Simulation summary

| compound | space group | case | theory | remark | result |
|---|---|---|---|---|---|
| the reaction CH3CH2I* → CH3CHI* + H* on Ni(111) | - | - | harmonic transition-state theory on RPBE//rev-vdW-DF2 | the path may rise further; only an estimate, as no saddle converged; a reactant or product has no intact minimum; further bonds break past the saddle | log10 k_fwd (s⁻¹) at 200 °C 6.5; log10 k_fwd (s⁻¹) at 300 °C 7.4; log10 k_fwd (s⁻¹) at 400 °C 8.0; common logarithm of the reaction probability per molecule striking the surface from the gas at 300 °C -7.7 |
| gas-phase reaction In(Me-amd) → In + Me-amd | - | Me-amd: N,N'-dimethylacetamidinato | a collision-limit estimate on CCSD(T)//PBE0-D3(BJ) | not checked against measurements; spin-orbit coupling is treated only roughly; the program warned about an electronic state | log10(k∞,max/s⁻¹) at 200 °C -18.3; log10(k∞,max/s⁻¹) at 300 °C -12.3; log10(k∞,max/s⁻¹) at 400 °C -8.0 |
| amorphous indium gallium zinc oxide with an atomic ratio of In:Ga:Zn = 2:1:3 | - | O atom (bonded to 2 In and 2 Zn; 2.95 Å from the defect) at an O vacancy with two H 3.6 and 3.9 Å away (charge +2; as one H on metal and a hydroxyl; the missing O was bonded to 1 In and 3 Zn; the metals nearest to the vacant site are Zn at 1.7 Å, Zn at 2.2 Å, Zn at 2.2 Å, In at 2.5 Å and Zn at 3.0 Å) | r²SCAN | such values missed their lab check; a learned potential made the glass | ¹⁷O NMR quadrupolar coupling parameter C_Q 5.20 MHz; quadrupolar asymmetry parameter ηQ 0.26 |
| lone vanadium adatom on suspended monolayer graphene with a subnanometre one-ring pore (six C atoms removed) whose 6 edge atoms are each capped by one fluorine atom | - | - | r²SCAN+rVV10 | this method missed its lab check | relative energy of the permeation transition state (reference: isolated atom) -1.27 eV; transition-state energy for passing through the sheet, relative to bulk V 3.64 eV; ETS for penetration vs. adatom on the pristine sheet -0.19 eV |
| W5Si3 | I4/mcm | W5Si3-type structure, in shear on (110) along [001], other stresses relaxed | r²SCAN | - | shear modulus G at small strain 115 GPa |
| Al₃Ta | I4/mmm, tetragonal | TiAl3-type (D022) structure, pulled in tension along [100] under a constant hydrostatic tension of 2 GPa, other stresses allowed to relax, stress and strain zeroed at the hydrostatic state | GGA-PBEsol | past the first instability in r2SCAN | σ_true at 13.8% tensile strain 19.7 GPa; σ_true at 14.4% tensile strain 19.4 GPa; σ_true at 15% tensile strain 18.6 GPa |
| decomposition of CH₃CHCH₂* into CH₃CHCH* and H* over Si/Ti-terminated TiSi₂(131) in the C54 phase (lattice constants ordered a < b < c) | - | - | harmonic transition-state theory on rev-vdW-DF2 | this method missed its lab check on barriers | log10 k_fwd (s⁻¹) at 200 °C 5.6; log10 k_fwd (s⁻¹) at 300 °C 6.9; log10 k_fwd (s⁻¹) at 400 °C 7.8; log₁₀(k_−1/s⁻¹), reverse step, per site with θ = 1 for each reacting adsorbate, T = 300 °C 4.9; common logarithm of the reaction probability per molecule striking the surface from the gas at 300 °C -0.5 |
| conversion of adsorbed dicarbonyl(cyclopentadienyl)ethylruthenium to Ru(CH3CH)Cp(CO)2* + H* on Ru(101̄5) precovered by 8.9 CO per nm² | - | A = 1.69 nm² | rev-vdW-DF2 | this method missed its lab check on clean surfaces' barriers; it binds differently on the clean surface | ETS(covered) − ETS(clean), both relative to the gas phase 0.56 eV |
| bare (110)-oriented W | - | gain peak (mostly the umbrella of CH3 bonded to Si and W) in the infrared difference spectrum (after less before, reacting groups only, field normal to the surface, 20 cm-1 line width) of the step SiMe3(NMe2) → SiMe3* + NMe2*, simulation cell of 1.1 nm² | r²SCAN+rVV10 | not checked against measurements; the product may have lower forms | increase in infrared intensity per cell (equivalent single line of the same height) 2.1 km/mol |
| ZnGaInO₄ | P2/m, monoclinic | Li–Zn defect pair (Li_Zn–Zn_Ga), Ga and Zn ordered in rows, charge -1, spin 1/2, about C1 symmetry, nucleus: Zn with 5 O at 1.98 to 2.24 Å, part of the defect, 2.01 Å from the atom with the most spin | HSE | - | ⁶⁷Zn quadrupolar coupling constant CQ 8.74 MHz; electric field gradient asymmetry parameter 0.44; net unpaired spin inside the atomic Voronoi polyhedron -0.003 electrons; net s-electron spin within the atom's projector augmented-wave sphere -0.004 electrons; integrated p spin density inside the atomic PAW sphere -0.006 electrons; d-orbital spin population in the atom's PAW sphere 0.006 electrons |
| O vacancy with 2 N in place of 2 O beside it near the interface of amorphous HfO₂ on amorphous InGaZn₄O₇ | - | d_int = 0.2 Å (in a-HfO₂, from interface #1) | HSE | one site in one model; one charge is only metastable; the glass itself may hold the carrier; the defect moves or rebonds away from this site; its depth differs with its charge; this method missed its lab check | Fermi level above the amorphous InGaZn₄O₇ VBM at which charge states +1 and 0 have equal formation energy 2.50 eV |
| amorphous indium gallium zinc oxide with an atomic ratio of In:Ga:Zn = 5:1:3 | - | O atom (bonded to 2 In and 2 Zn; 3.82 Å from the defect) at an O vacancy holding one H (charge -1; as H on metal; the missing O was bonded to 2 In and 2 Zn; nearest metals In at 1.7 Å, In at 2.0 Å, Zn at 2.3 Å, Zn at 2.9 Å and Ga at 3.6 Å) | LAK on r²SCAN geometries | such values missed their lab check; a learned potential made the glass; it may ionize in a larger cell; metals trap two of the electrons, and in HSE06 such forms are almost never as stable as charge +1 | ¹⁷O NMR quadrupolar coupling parameter C_Q -1.79 MHz |
| cleavage of the Si–O bond by aqueous HF₂⁻ in the Si(OSiH₃)F₂-OSiH₃ cluster model of SiO₂ | - | no additional explicit waters, 1 M etchant, associative pathway | DLPNO-CCSD(T)/CBS//B3LYP-D4 plus ωB97M-V/SMD solvation | this method missed its lab check; with so few waters the separated reactants lie too high, so the etchant seems too reactive | TS3 free energy vs. free reactants (Si-O bond rupture, 25 °C) -9.0 kJ mol⁻¹; Gibbs free energy change from the separated reactants to the product complex at 25 °C -31.8 kJ mol⁻¹ |
| zinc-blende GaAs | F-43m | Zr on Ga's site, charge 0, spin 1/2, about D2 symmetry, nucleus: Zr with 4 As at 2.61 Å, part of the defect and with the most spin | DD-PBE0 on HSE06 geometries | not checked against measurements | CQ(⁹¹Zr) -27.2 MHz |
| reaction of neutral HF with Si(OH)₃-C₆H₅ in water that breaks the Si-C bond (cluster model of an as-made or post-plasma low-k film) | - | adduct-free direct pathway, 1 M etchant, 3 added explicit waters | ωB97M-V/SMD//B3LYP-D4 | this method missed its lab check | largest free energy barrier at 25 °C measured from the reactants or any preceding minimum 126.1 kJ mol⁻¹; lg(k/s⁻¹) per bond from Eyring theory at 25 °C and c(etchant) = 1 mol/L -9.3; Eyring log(k2/M⁻¹ s⁻¹) per bond at 25 °C and infinite dilution -9.3 |
| HI* dissociation into H* and I* on N(CH₃)₂-covered Mo(110) (N(CH₃)₂ coverage 4.5 nm⁻²) | - | A = 1.12 nm² | RPBE//rev-vdW-DF2 | not checked against measurements; the layer rearranges into a higher form than its reference, and a lower one may exist | reaction energy relative to isolated adsorbed species, without coadsorbate interactions -2.23 eV |